tetragonal strontium nickel zinc germanide (SrNiZnGe₂) (I4mm) was studied in r2SCAN+rVV10, where its DOS within ~0.2 eV of EF equals 0.423 states/eV per atom. trigonal PdAuNiSn₂ intermetallic (P3m1) (+1% (101̄0) biaxial strain) was studied in SCAN, where its DOS within ~0.2 eV of EF equals 0.373 states/eV per atom. tetragonal Pd₂NiAl₃ intermetallic (P4/mmm) was studied in SOGGA, where its DOS within ~0.2 eV of EF equals 0.362 states/eV per atom. Within HSE06, C15 NbCo₂ (+2% [111] uniaxial strain) is found to have a DOS within ~0.2 eV of EF of 0.907 states/eV per atom, an energy relative to the unstrained structure of 3.754 meV/atom and a uniaxial stress σ (positive in tension) of 5.044 GPa. Within optB88-vdW, Ta2WV (P4/mmm) is found to have a DOS within ~0.2 eV of EF of 1.263 states/eV per atom and a mean Fermi speed of 4.715 10⁵ m/s. trigonal barium indium aluminum germanide (BaInAlGe₂) (P3m1) was studied in MS0, where its DOS within ~0.2 eV of EF equals 0.089 states/eV per atom. HfTi2Cu2NiAl3 (Amm2) was studied in r2SCAN+rVV10, where its DOS within ~0.2 eV of EF equals 0.450 states/eV per atom. Within TPSS, Pd2AuCu (P4/mmm) is found to have a DOS within ~0.2 eV of EF of 0.760 states/eV per atom and a mean Fermi speed of 4.199 10⁵ m/s. orthorhombic tungsten aluminum sulfide (WAlS₄) (Cmmm) (+1.8% [100]/[001] shear strain) was studied in optB88-vdW, where its DOS within ~0.2 eV of EF equals 0.598 states/eV per atom, its energy relative to the unstrained structure equals 1.200 meV/atom and its shear stress σs equals 1.101 GPa. tetragonal Sc₂AuAg₃ intermetallic (P4mm) was studied in r2SCAN+rVV10, where its DOS within ~0.2 eV of EF equals 0.361 states/eV per atom. hexagonal nickel gallium silicide (Ni₂GaSi) (P6₃/mmc) (in the Ni₂GaAl lattice) was studied in r2SCAN, where its DOS within ~0.2 eV of EF equals 0.295 states/eV per atom. Within r2SCAN, hexagonal La₂Ni₂SiP (P6̄m2) is found to have a DOS within ~0.2 eV of EF of 0.573 states/eV per atom, a direction-averaged Drude plasma frequency of 2.956 eV, an ab-plane unscreened plasma frequency of 3.591 eV, a ρ0λ averaged over transport directions of 26.57 10⁻¹⁶ Ω m² and a ρ0λ within the basal plane of 18.06 10⁻¹⁶ Ω m². Within HSE06, cubic Sc₄PSe₃ (Pm3̄m) (+2% (111) biaxial strain, out-of-plane dimension fixed) is found to have a DOS within ~0.2 eV of EF of 0.488 states/eV per atom, an energy relative to the unstrained structure of 10.22 meV/atom and a mean in-plane stress σ∥ (positive = tensile) of 3.966 GPa. NaGa4 (I4/mmm) was studied in r2SCAN, where its DOS within ~0.2 eV of EF equals 0.190 states/eV per atom, its direction-averaged Drude plasma frequency equals 5.563 eV, its ab-plane unscreened plasma frequency equals 6.515 eV, its ωp ∥ c equals 2.820 eV, its ρ0λ averaged over transport directions equals 18.91 10⁻¹⁶ Ω m² and its ρ0λ within the basal plane equals 13.94 10⁻¹⁶ Ω m². Within HISS, bcc K (-2% (001) biaxial strain) is found to have a DOS within ~0.2 eV of EF of 0.666 states/eV per atom and a mean Fermi speed of 9.435 10⁵ m/s. Na2Fe2OSe2 (I4/mmm) was studied in r2SCAN (remark: doubtful: the run may have ended in a false, metastable or unconverged electronic or spin state), where its DOS within ~0.2 eV of EF equals 0.314 states/eV per atom and its spin polarisation near the Fermi level equals -99.94 %. Within mTASK, L12 TaRh₃ (Pm3̄m) (-1.2% [110] uniaxial strain) is found to have a DOS within ~0.2 eV of EF of 0.444 states/eV per atom and a mean Fermi speed of 6.086 10⁵ m/s. Within r2SCAN, TiV2CN2 (P3m1) (on the lattice of TiW2CN2) (remark: doubtful: the cells may be in different spin or electronic states, so their differences needn't come from the stated change) is found to have a DOS within ~0.2 eV of EF of 0.380 states/eV per atom. Within revTPSS, cubic HfFeCoGa intermetallic (F4̄3m) is found to have a DOS within ~0.2 eV of EF of 0.144 states/eV per atom. monoclinic Co₂NiAl₃ intermetallic (C2/m) (-3% (001) biaxial strain) was studied in HSE06, where its DOS within ~0.2 eV of EF equals 0.221 states/eV per atom, its energy relative to the unstrained structure equals 20.00 meV/atom and its mean in-plane stress σ∥ (positive = tensile) equals -9.477 GPa. TiZn2Si (P4/mmm) was studied in optB88-vdW, where its DOS within ~0.2 eV of EF equals 0.316 states/eV per atom and its mean Fermi speed equals 5.952 10⁵ m/s. Within PBEsol, VWIrAu (Pmmm) is found to have a DOS within ~0.2 eV of EF of 0.688 states/eV per atom, a mean Fermi speed of 3.876 10⁵ m/s, a shear modulus (VRH average) of 145.8 GPa, a Young's modulus E in the Hill approximation of 374.0 GPa, a direction-averaged Drude plasma frequency of 5.209 eV and a ρ0λ averaged over transport directions of 9.871 10⁻¹⁶ Ω m². Within HSEsol+SOC, TaAl5 (P4/mmm) is found to have a DOS within ~0.2 eV of EF of 0.436 states/eV per atom. tetragonal SrPb₂Bi intermetallic (P4/mmm) (-1.6% (110) biaxial strain) was studied in sX-LDA, where its DOS within ~0.2 eV of EF equals 0.526 states/eV per atom and its mean Fermi speed equals 6.241 10⁵ m/s. orthorhombic ordered Mo₀.₂₅W₀.₇₅ (Immm) (+1% (010) biaxial strain) was studied in r2SCAN, where its DOS within ~0.2 eV of EF equals 0.439 states/eV per atom, its mean Fermi speed equals 7.528 10⁵ m/s, its energy relative to the unstrained structure equals 5.312 meV/atom and its mean in-plane stress σ∥ (positive = tensile) equals 5.191 GPa. P-Ti₃AlC (uniaxial [110] strain of +2.25%, laterally clamped) was studied in r2SCAN-L, where its DOS within ~0.2 eV of EF equals 0.639 states/eV per atom, its energy relative to the unstrained structure equals 5.984 meV/atom and its uniaxial stress σ (positive in tension) equals 6.101 GPa. Within MS-B86bl, Nb2As (I4/mmm) is found to have a DOS within ~0.2 eV of EF of 0.673 states/eV per atom. orthorhombic Nb₂Pd₃ intermetallic (Immm) (-3% [010] uniaxial strain) was studied in PBEsol, where its DOS within ~0.2 eV of EF equals 0.714 states/eV per atom, its energy relative to the unstrained structure equals 7.645 meV/atom and its uniaxial stress σ (positive in tension) equals -5.272 GPa. Within LDA, tetragonal hafnium phosphide (HfP₂) (P4/nmm) is found to have a DOS within ~0.2 eV of EF of 0.314 states/eV per atom. Within r2SCAN, rhombohedral Zr₂VAl₃ intermetallic (R3̄m) (-1.2% [0001] uniaxial strain) is found to have a DOS within ~0.2 eV of EF of 0.745 states/eV per atom, a spin polarisation near the Fermi level of -3.74 %, a highest spin magnetic moment among all atomic sites of 1.238 μB, an energy relative to the unstrained structure of 1.633 meV/atom and a uniaxial stress σ (positive in tension) of -2.470 GPa. cubic MoMn₂Al intermetallic (Fm3̄m) was studied in HSE06 (remark: doubtful), where its DOS within ~0.2 eV of EF equals 0.370 states/eV per atom, its spin polarisation near the Fermi level equals -38.60 % and its highest spin magnetic moment among all atomic sites equals 3.814 μB. Within HSE06, trigonal W₂MoGeC₄ (P3m1) is found to have a DOS within ~0.2 eV of EF of 0.340 states/eV per atom.